Calculations on trigonal InGaSb2 in P3m1 (-3% (0001) biaxial strain) with PET-OMat-S (machine-learned potential) yield a strain energy per atom of 17.26 meV atom⁻¹ and a mean in-plane stress σ_∥ (positive = tensile) of -2.849 GPa.
Calculations on a two-dimensional (2D) nanosheet of BiSb3Se3Te3 (uniaxial strain of +3% in the sheet plane, transverse to the shortest primitive vector, no Poisson relaxation) with MACE-MPA-0+D3(BJ) (machine-learned potential) yield a strain energy per atom of 4.122 meV atom⁻¹ and a uniaxial stress as force per unit width (positive for tension) of 1.407 N/m.
With DFT (PBEsol), we obtain for triclinic SiO2 in P1 (-0.5% (001) biaxial strain) a strain energy per atom of 0.307 meV atom⁻¹ and a mean in-plane stress σ_∥ (positive = tensile) of -0.413 GPa.
Calculations on 3C-SiC in F-43m (-1% biaxial strain in the (111) plane) with CHGNet 0.3.0 (machine-learned potential) yield a strain energy per atom of 1.966 meV atom⁻¹ and a mean in-plane stress σ_∥ (positive = tensile) of -3.114 GPa.